We ran DFT (PBEsol) on hexagonal AlMgY (space group P6̄2m, No. 189) and found that its ρ is 3.402 g/cm^3, its mean NN distance is 2.913 Å, its lattice parameter a is 7.179 Å, its lattice constant c is 4.600 Å and its average Mg-site bond length (first coordination sphere) is 2.983 Å.
We ran PBE+D3(BJ) on trigonal ordered Hf₀.₅Zr₀.₅Se₂ (space group P3̄m1, No. 164) (+1.2% shear, axes [11̄00] and [112̄0]) and found that its minimum optical phonon frequency ω_min at the Γ point (imaginary modes negative) is 26.61 cm-1.
We ran PET-OMat-S (machine-learned potential) on CdZnO2 (space group P3m1) (+2% biaxial strain in the (0001) plane) and found that its average volume per atom is 14.9 Å3/atom.
We ran EAM (force field) on hexagonal Ti₂Zr (space group P6/mmm, No. 191) (biaxial ε∥ = +1%, (0001) plane) and found that its minimum optical phonon frequency ω_min at the Γ point (imaginary modes negative) is -60.66 cm-1.
When rhombohedral MgSiN₂ (space group R3m, No. 160) is calculated with DFT (PBE), the minimum optical phonon frequency ω_min at the Γ point (imaginary modes negative) is 203.8 cm-1.
When trigonal ordered Ta₀.₂₅Nb₀.₇₅N (space group P3m1, No. 156) is calculated with DFT-LDA, the average volume per atom is 10.4 Å3/atom.
When orthorhombic Zn₅SSe₃Te (space group Imm2, No. 44) (biaxial ε∥ = -0.8%, (001) plane) is calculated with DFT (PBE), the lattice parameter a is 4.052 Å, the b-axis length is 4.052 Å, the lattice constant c is 28.98 Å, the ρ is 5.049 g/cm^3, the mean NN distance is 2.471 Å and the shortest Se–neighbor distance in the first coordination shell is 2.480 Å.
When hexagonal VTa₂N₃ (space group P6̄2m, No. 189) is calculated with DFT (PBEsol), the average volume per atom is 10.7 Å3/atom.